Computed values

CCSD(T)//ωB97X-D3(BJ) predicts that the reaction WF5Cl(g) + e⁻ → WF5⁺(g) + Cl⁻(g) + e⁻ (remark: not checked against measurements; some of this molecule's thresholds have a large triples correction) has a thermochemical threshold energy at 0 K of 8.79 eV.
PBE0-D3(BJ)//ωB97X-D3(BJ) predicts that the gas-phase dissociative ionization e⁻ + ZrMe3 → ZrMe2⁺ + CH3 + 2 e⁻ (remark: not checked against measurements) has a thermochemical threshold energy at 0 K of 9.29 eV.
CCSD(T)//ωB97X-D3(BJ) predicts that the gas-phase ion-pair formation e⁻ + NbMe4 → NbMe3⁺ + CH3⁻ + e⁻ (remark: not checked against measurements) has a thermochemical threshold energy at 0 K of 9.27 eV.
PBE0-D3(BJ)//ωB97X-D3(BJ) gives the gas-phase dissociative electron attachment e⁻ + ZrF4(NMe3) → ZrF4⁻ + NMe3 (remark: not checked against measurements) a thermochemical threshold energy at 0 K of 0.52 eV.
B2GP-PLYP-D3(BJ)//ωB97X-D3(BJ) predicts that the gas-phase dissociative electron attachment e⁻ + pyrrole → C4H4N (SMILES C1=C[N]C=C1) + H⁻ (remark: not checked against measurements) has a thermochemical threshold energy at 0 K of 3.52 eV.
B2GP-PLYP-D3(BJ)//ωB97X-D3(BJ) gives the gas-phase dissociative ionization e⁻ + Ni(CO)2(py) → Ni(CO)2 + pyridine⁺ + 2 e⁻ (py: pyridine) (remark: not checked against measurements) a thermochemical threshold energy at 0 K of 10.58 eV.
B2GP-PLYP-D3(BJ)//ωB97X-D3(BJ) predicts that dissociative electron attachment to gas-phase GaHF2 yielding GaHF⁻ + F (remark: not checked against measurements) has a thermochemical threshold energy at 0 K of 3.82 eV.
r2SCAN-D4//ωB97X-D3(BJ) gives the gas-phase ion-pair formation e⁻ + BMe2(NH3) → BMe(NH3)⁺ + CH3⁻ + e⁻ (remark: not checked against measurements) a thermochemical threshold energy at 0 K of 9.45 eV.
r2SCAN-D4//ωB97X-D3(BJ) gives the gas-phase dissociative ionization e⁻ + SiF(NMe2) → Si(NMe2) + F⁺ + 2 e⁻ (remark: not checked against measurements) a thermochemical threshold energy at 0 K of 23.74 eV.
PBE0-D3(BJ)//ωB97X-D3(BJ) predicts that the gas-phase reaction e + SnH2(CO) → CO⁺ + SnH2 + 2e (remark: not checked against measurements) has a thermochemical threshold energy at 0 K of 14.52 eV.
r2SCAN-D4//ωB97X-D3(BJ) gives the gas-phase dissociative ionization e⁻ + ZrCl3(OEt) → ZrCl3 + OEt⁺ (rearranged) + 2 e⁻ (remark: not checked against measurements) a thermochemical threshold energy at 0 K of 11.27 eV.
PBE0-D3(BJ)//ωB97X-D3(BJ) predicts that the gas-phase dissociative ionization e⁻ + MgCl(OH) → MgCl⁺ + OH + 2 e⁻ (remark: not checked against measurements) has a thermochemical threshold energy at 0 K of 12.20 eV.
ωB97M-V//ωB97X-D3(BJ) gives the gas-phase dissociative electron attachment e⁻ + Ga(NMe3) → Ga⁻ + NMe3 (remark: not checked against measurements; an atom's spin-orbit lowering may be too small) a thermochemical threshold energy at 0 K of 0.26 eV.
PBE0-D3(BJ)//ωB97X-D3(BJ) predicts that the CH2I⁺ + I + 2e⁻ channel in electron ionization of gaseous CH2I2 has a thermochemical threshold energy at 0 K of 10.59 eV.
ωB97M-V//ωB97X-D3(BJ) predicts that the gas-phase dissociative ionization e⁻ + Hhfac → CF3C(OH)CHCO⁺ + CF3 + 2 e⁻ (parent molecule: hexafluoroacetylacetone (enol)) has a thermochemical threshold energy at 0 K of 10.62 eV.
r2SCAN-D4//ωB97X-D3(BJ) predicts that the gas-phase dissociative electron attachment e⁻ + SnMe(NMe2)2 → Sn(NMe2)2⁻ + CH3 (remark: not checked against measurements) has a thermochemical threshold energy at 0 K of 0.37 eV.
PBE0-D3(BJ)//ωB97X-D3(BJ) gives the gas-phase dissociative ionization e⁻ + Ni(CO)(CNMe) → Ni(CNMe)⁺ + CO + 2 e⁻ (CNMe: methyl isocyanide) (remark: not checked against measurements) a thermochemical threshold energy at 0 K of 8.08 eV.
B2GP-PLYP-D3(BJ)//ωB97X-D3(BJ) gives the gas-phase dissociative electron attachment e⁻ + SiH2(NEt2)2 → SiH(NEt2)2 + H⁻ (remark: not checked against measurements) a thermochemical threshold energy at 0 K of 3.35 eV.
PBE0-D3(BJ)//ωB97X-D3(BJ) predicts that the gas-phase dissociative ionization e⁻ + MoCp2 → MoCp + Cp⁺ + 2 e⁻ (remark: not checked against measurements) has a thermochemical threshold energy at 0 K of 13.56 eV.
r2SCAN-D4//ωB97X-D3(BJ) gives the gas-phase DEA pathway of GeH2(GeH3) with GeH2⁻ as the ionic fragment and GeH3 as the neutral fragment (remark: not checked against measurements) a thermochemical threshold energy at 0 K of 0.77 eV.
ωB97M-V//ωB97X-D3(BJ) gives the gas-phase dissociative ionization e⁻ + SiF4(NMe3) → SiF4 + NMe3⁺ + 2 e⁻ (remark: not checked against measurements) a thermochemical threshold energy at 0 K of 8.26 eV.
ωB97M-V//ωB97X-D3(BJ) predicts that electron-impact ion-pair formation from gas-phase V(O)H3 giving rearranged VH3⁺ and O⁻ (remark: not checked against measurements; unsure, as CCSD(T) disagrees) has a thermochemical threshold energy at 0 K of 11.20 eV.
r2SCAN-D4//ωB97X-D3(BJ) predicts that dissociative electron attachment to gas-phase C2F3Br yielding CF2CBr⁻ + F (parent molecule: bromotrifluoroethylene) (remark: not checked against measurements) has a thermochemical threshold energy at 0 K of 2.53 eV.
PBE0-D3(BJ)//ωB97X-D3(BJ) gives the reaction IrF3(OH)(g) + e⁻ → IrF2(OH)⁺(g) + F⁻(g) + e⁻ (remark: not checked against measurements) a thermochemical threshold energy at 0 K of 10.29 eV.